Simulation summary

[HSE06@PBE] rhombohedral N3Na, at 6 GPa: theoretical band gap = 4.98 eV
[revPBE+D3(BJ)] AsB2InP2 [P3m1, trigonal]: theoretical band gap = 0.00 eV
[LDA] CdS [P63mc, hexagonal]: theoretical band gap = 0.90 eV [measured: CdS (hexagonal (greenockite)): band gap 2.42 eV (direct)]
[HSE06@PBE] Au2S [Pn-3m, cubic]: theoretical band gap = 2.70 eV